Computed values

1. AlN(0001), with three F for every four top Al atoms, C atom (bonded to 3 H and N; C-N 1.49 Å) of intact adsorbed HNMe2, coverage 1.00 per nm²: r2SCAN ΔSCF on r2SCAN+rVV10 geometries (remark: its lab check passed, but had no case like this; the slab has an unscreened polarization field; the slab's own field lowers the top's lines by roughly 0.55 eV against the substrate's; a bond of the surface opens) C 1s core-level binding energy (CLBE, from the surface's pre-adsorption vacuum level, aligned to one measured peak) 291.70 eV
2. a Ga vacancy near the interface of Al2O3 on As-terminated In0.5Ga0.5As(001), 5.4 Å into the In0.5Ga0.5As from interface 2, the lower As-terminated (001) face of In0.5Ga0.5As against Al2O3, at a site bonded to 4 As: TASK (remark: one site in one model; the defect moves or rebonds away from this site; includes a wider rearrangement of the stack; the same calculation in HSE06 missed its lab check) U_eff (q = -1) 0.73 eV, U_eff (q = -2) -0.25 eV
3. (001)-oriented CuCl₂ surface, reaction Cu(Me2amd)* + Cl* → Cu vacancy + CuCl(Me2amd)(g) (Me2amd = N,N'-dimethylacetamidinate) at a top Cu atom (originally bonded to 4 Cl), A = 1.67 nm² per surface cell: HSE06-D3(BJ)//r2SCAN+rVV10 (remark: not checked against measurements; a ligand is more a radical than an anion; a lower magnetic state may exist; its electronic state is in doubt) E_des(etch product) 2.19 eV
4. α-cristobalite SiO₂(101) surface with 4.9 single silanol groups per nm², surface O atom (bonded to H and Si, and to Zr of the adsorbate; level with the adsorbate-free surface's top heavy atom) beside intact adsorbed Zr(OiPr)4, adsorbed at a surface density of 0.61 × 10¹⁴ per cm²: r2SCAN+rVV10 (remark: at best metastable, as a reacted form is lower) O–H bond length 0.97 angstrom, O–Si bond length 1.65 angstrom, O(surface)-Zr(adsorbate) bond distance 2.42 angstrom
5. Ru-site La in amorphous Ru₅₀Ti₅₀, site-averaged: r2SCAN meta-GGA (remark: a learned potential made the glass) La Bader charge 0.62 e, V_B(La) 20.2 Å3, atomic magnetic moment of La 0 Bohr magnetons, d_NN of La 2.64 angstrom
6. clean AlN(0001̄)-(2×2) surface with Al adatoms, neutral B atom on Al's site, lateral cell area of 1.00 nm²: r2SCAN+rVV10 (remark: this method missed its lab check) energy change on moving the atom from the sixth atomic layer into an adatom's place, negative if favourable -1.63 eV, segregation energy, 6th atomic layer → 2nd atomic layer (negative = favourable) -0.94 eV, segregation energy from layer 6 to layer 4, negative if favorable -0.12 eV
7. substitutional In on an Al site near the amorphous Al₂O₃/amorphous InGa₃Zn₂O₈ interface, distance to interface 1 = 1.4 Å, in a-Al₂O₃, O coordination number 4: HSE06 hybrid DFT (remark: one site in one model) net spin polarization N↑ − N↓ in charge state 0 0.00 Bohr magnetons, nearest-neighbor distance of the In atom, to O, charge state 0 2.007 angstrom, net atomic charge on the In atom from IAO population analysis, charge state 0 1.33 e
8. monoclinic HfO₂, Re-on-Hf substitution: r2SCAN meta-GGA (remark: the spin is unsure) unpaired electron number in the q = -5 state 0.0, Re site-projected magnetic moment inside the PAW augmentation sphere, defect charge -4 0.90 Bohr magnetons
9. amorphous In-Ga-Zn oxide (In:Ga:Zn = 1:2:1), O atom (bonded to 1 In, 1 Ga and 1 Zn; 2.66 Å from the defect) at interstitial H (charge -1; as H on metal; nearest metals In at 1.7 Å, Ga at 2.5 Å, Ga at 3.1 Å, Ga at 3.1 Å and In at 3.2 Å): r2SCAN meta-GGA (remark: not checked against measurements; a learned potential made the glass; usually not the lowest form at this charge; without the cell's charged background, about 0.2 eV higher per unit of positive charge; with the core hole its sign may differ) initial-state oxygen 1s core-electron binding energy minus its mean value in the film without defects -0.48 eV, initial-state chemical shift of the O 1s XPS binding energy from the same atom's defect-free value -0.12 eV
10. chlorinated α-Al2O3(0001), with 5.1 terminal Cl and 5.1 bridging OH per nm², reaction O-H* + Hf(NEtMe)4 → O-Hf(NEtMe)3* + HNEtMe (first ligand exchange), 1.37 nm² cell: r2SCAN+rVV10 (remark: other bonds change too) d(Hf-O) of the new bond, product 2.29 angstrom
11. InAlP₂:Cd (P-4m2, 12.5% of Al sites, [Cd] = 1.4×10²¹ cm⁻³), atomically ordered alloy, neutral dopants on a regular lattice, r2SCAN cell of the dopant-free crystal, SOC off: LAK on r2SCAN geometries (remark: the same calculation in HSE06 missed its lab check) calculated bandgap shift of the undoped host with the same number of holes and a uniform compensating background 0.048 eV, optical mass of the pristine host at the same hole density with compensating jellium 0.740 mₑ, unscreened plasma energy of the undoped host at the same hole concentration with a jellium background 1.59 eV
12. ScAl₃ (Pm3̄m, cubic), one Br atom captured by the Al monovacancy, Br coordination: 4 Sc + 8 Al, vacancy E_f included, Br ref.: HBr with H₂ evolved, Al ref.: pure element: PBEsol on rescaled r2SCAN geometries (remark: not checked against measurements) solution energy without ZPE correction 2.21 eV, energy of dissolution (r2SCAN ZPVE included) 2.19 eV
13. CdTe, In-on-Cd substitution complexed with a P-on-Te substitution, charge 0, atom: Cd with 1 P at 2.55 Å and 3 Te at 2.88 to 2.89 Å, 2.6 Å from the defect: r2SCAN ΔSCF (remark: such values missed their lab check, which had only other elements) Cd 3d core-level shift (CLS) referenced to the ideal bulk crystal -0.21 eV, Cd 3d initial-state CLS vs. defect-free bulk -0.18 eV, final-state relaxation contribution to the Cd 3d BE shift from the perfect-lattice value -0.03 eV
14. gas-phase ligand exchange InCl3 + Si(CH3)3(N(CH3)2) → In(N(CH3)2)Cl2 + SiCl(CH3)3: PW6B95-D3(BJ)//ωB97X-D3(BJ) (remark: not checked against measurements; the saddle lies below the separated products) ΔH‡ (298 K, singlet path, vs. separated reactants) 24.5 kJ mol⁻¹
15. Al(CH3CH(CH2)CH3)2(Me-amd) adsorbed on Al-terminated θ-CuAl2(001), Me-amd: N,N'-dimethylacetamidinate: optB88-vdW//rev-vdW-DF2 (remark: the same calculation in rev-vdW-DF2 missed its lab check on binding energies) adsorption free energy in the harmonic approximation at 300 °C and 10 Pa -0.01 eV, adsorption free energy in the harmonic approximation at 400 °C and 10 Pa 0.35 eV
16. bilayer of a-HfO₂ on top of a-InGa₃Zn₂O₈, added F atom (bonded to 2 Hf at 2.14 to 2.16 Å with an angle of 100°; 0.5 Å into the amorphous HfO2 from the interface) at an O vacancy with added 2 F (charge 0; 0.2 Å into the amorphous HfO2 from the interface) in a stack: HSE06 ΔSCF (remark: atoms' shifts narrowly missed their lab check; one small model of the interface; includes a wider rearrangement of the stack; a lower structure may be missing) core-level F 1s binding energy (on a scale that puts the mean O 1s line of the amorphous HfO2 at 531 eV, calibrated to one measured line of each element) 686.30 eV
17. (100)-oriented molybdenum with 5.1 × 10¹⁴ chlorine atoms/cm² added to its bare surface, recoil ejection of MoCl from the surface, kick along the outward normal to the group MoCl as a whole with ligands that it shared with its neighbours, which has 9 Mo-Mo and 1 Cl-Mo bonds to the surface and whose Mo lies 2.12 Å below the highest atom, 0.79 nm² cell at 0 K: r2SCAN molecular dynamics (remark: this method missed its lab check on differences between elements' cohesive energies; the threshold for a recoil of one of its atoms alone could be quite different) critical recoil energy 7.97 eV, threshold recoil energy normalized to the frozen-atom removal energy 1.06
18. wurtzite-phase Ga₀.₆₇Sc₀.₃₃N (0001) layer between two grounded Zr (0001) contacts, 8 cation planes thick, ordered alloy with zigzag chains of the rarer cation, hcp Zr strained to fit the film, single domain, at the interface that the polarization points away from: r2SCAN+rVV10 (remark: not checked against measurements; an interface reacted) σ_Bader (electrode half next to the interface) 19.11 e/nm², average net Bader charge of the outermost N in the film -1.88 e
19. amorphous Ga-Zn mixed oxide with a molar Ga-to-Zn ratio of 1:5, Zn atom (bonded to 4 O; 3.01 Å from the defect) at an O vacancy holding one H (charge -1; as H on metal; the missing O was bonded to 5 Zn; nearest metals Zn at 2.0 Å, Zn at 2.0 Å, Zn at 2.2 Å, Zn at 2.4 Å and Zn at 2.5 Å): LAK on r2SCAN geometries (remark: such values missed their lab check; a learned potential made the glass; it may ionize in a larger cell; metals trap two of the electrons, and in HSE06 such forms are almost never as stable as charge +1) nuclear quadrupole coupling constant C_Q of ⁶⁷Zn 33.6 MHz
20. Ir (Fm3̄m, cubic), randomly distributed substitutional Ta on Ir sites, concentration of 2.9 per 100 host sites: DFT (PBEsol) mass per unit volume 22.5 g/cm3, volume change relative to the perfect crystal with the same number of lattice sites (uncertainty at least 0.5 percentage points) 0.5 %
21. clean (111) surface of copper, O atom (bonded to C and Si, and to Cu of the surface; one of 2 alike) of intact adsorbed SiMe(OMe)3, adsorbed at a surface density of 1.14 × 10¹⁴ per cm²: RPBE ΔSCF on r2SCAN+rVV10 geometries (remark: its lab check passed, but had no case like this; the hole is probably overscreened in this small cell) O 1s core-level binding energy relative to E_F (calibrated against one experimental peak) 532.89 eV
22. SiO₂/Si(001) stack (structure 3), added Cl atom (bonded to 1 Si at 2.03 Å; 5.5 Å into the amorphous SiO2 from the interface) at an O dangling bond (backed by one Si) with Cl in place of the O (charge 0; 5.5 Å into the amorphous SiO2 from the interface) in a stack: HSE06 ΔSCF (remark: atoms' shifts narrowly missed their lab check; one small model of the interface) Si-VBM-referenced Cl 2p3/2 binding energy E_b with single-line calibration to experiment 199.54 eV
23. monoclinic ZrO₂, Mg-on-Zr substitution complexed with an O vacancy defect, charge -1, spin 1/2, on the O site with 3 Zr at a mean 2.09 Å, about C1 symmetry, nucleus: Zr with 6 O at 2.04 to 2.26 Å, with the most spin: HSE06 hybrid DFT (remark: not checked against measurements) quadrupolar coupling constant of ⁹¹Zr -48.1 MHz, EFG asymmetry (V_xx − V_yy)/V_zz 0.59
24. W₂C (P3̄1m, trigonal), F interstitial, energetically preferred site, F with 8 C and 6 W neighbors, referenced to F₂ gas: RPBE on rescaled r2SCAN geometries (remark: not checked against measurements) solution energy without ZPE correction 0.68 eV, energy of dissolution (r2SCAN ZPVE included) 0.69 eV
25. H-covered GaN(0001)-2×2 with N adatoms, reaction Zn(C2H5)2(g) + H* → ZnC2H5* + C2H6(g) (exchange with a surface group; the molecule's C atom bonds to the surface group's H atom, and the rest of the molecule stays on the surface) at a surface N adatom, 1.05 nm² cell: transition-state theory on r2SCAN+rVV10 (remark: not checked against measurements; a lower path may exist) common logarithm of the barrier-crossing frequency per free site, in s⁻¹, from the gas at 1 Torr and 700 °C -1.9, common logarithm of the barrier-crossing frequency per free site, in s⁻¹, from the gas at 1 Torr and 900 °C -1.2, common logarithm of the barrier-crossing frequency per free site, in s⁻¹, from the gas at 1 Torr and 1100 °C -0.7, log10 of the rate constant in s⁻¹ from the adsorbed state at 700 °C 6.2, log10 of the rate constant in s⁻¹ from the adsorbed state at 900 °C 7.4, log10 of the rate constant in s⁻¹ from the adsorbed state at 1100 °C 8.3
26. MgO (Fm-3m), Ga on Mg's site next to Ti on Mg's site, charge 0, spin 1/2, about C2v symmetry, nucleus: O with 5 Mg at 2.01 to 2.16 Å and 1 Ga at 2.24 Å, 3.5 Å from the atom with the most spin, mean of 2 alike: HSE06 hybrid DFT (remark: this charge is never the stable one) p-orbital spin population in the atom's PAW sphere -0.005 electrons
27. the reaction AlH3(N(CH3)3)* → AlH3* + N(CH3)3* on Al-terminated Al3Ti(110) precovered with 6.4 I per nm², 1.4 nm² cell: harmonic transition-state theory on rev-vdW-DF2 (remark: this method missed its lab check on clean surfaces' barriers; the layer has a lower arrangement that the search missed; any barrier to entering the layer is left out; only an estimate, as no saddle converged; may be too fast, as any rise to the separated fragments isn't counted) log10 of the reactive sticking coefficient at 300 °C, neglecting site blocking by the layer -1.3
28. fluorine incorporated in place of oxygen in an amorphous InGaZnO₄ network quenched at 3 kelvin per picosecond, O site with Ga–O = 1.85 Å and Zn–O = 2.03, 2.07, 2.09 Å before defect formation: DD-PBE0 (remark: a learned potential made the glass; not checked against measurements; one site in one model) Fermi level, counted upwards from the conduction band minimum, at which the ion takes two electrons and parts into a neutral O vacancy and a distant ion (charge +1) 0.53 eV
29. gas-phase reaction Mo(cyclo[CH2CHCHCHCHCHCH])(CO)2 + Si(CH3)(OSiH3)3 → Mo(cyclo[CH2CHCHCHCHCHCH])(Si(OSiH3)3)(CH3)(CO)2, second reactant: a molecular model of a methyl; surface modeled: a low-k organosilicate: ωB97X-D3(BJ) (remark: the path may end in a higher isomer of the product) q(Mo) (Hirshfeld, product) 0.32 e
30. heavily doped InSb (F-43m) with 1.56% substitution of In by Mg ([Mg] = 2.3×10²⁰ cm⁻³), periodically arranged neutral impurities, cell dimensions from r2SCAN+rVV10 for the undoped crystal, no spin-orbit interaction: TASK on r2SCAN geometries (remark: the same calculation in HSE06 missed its lab check) optical band gap widening 0.305 eV, hole optical mass 0.360 mₑ, unscreened plasma frequency 0.929 eV
31. InP, Pd-on-In substitution, ground-state structure at each charge state q: HSE06 hybrid DFT (remark: the spin is unsure) Ω_rel at q = 0 -12.0 Å3, biaxial strain coefficient of the formation energy, (001) plane, tensile strain positive, charge state q = 0 48 meV/%, formation energy change per unit tensile strain under [110] uniaxial stress, defect charge 0 24 meV/%
32. Si(100)-2×1 fully terminated by H–Si–Si–H dimers, reaction Si-H* + SiH3(NMe2) → Si-SiH3* + HNMe2 (ligand exchange on a hydrogen-ended surface), lateral cell size 1.18 nm²: transition-state theory on rev-vdW-DF2//r2SCAN+rVV10 (remark: not checked against measurements) log10 of the rate constant (s⁻¹) for reaction from the adsorbed state at 300 °C 3.5, log10 of the rate constant (s⁻¹) for reaction from the adsorbed state at 400 °C 4.7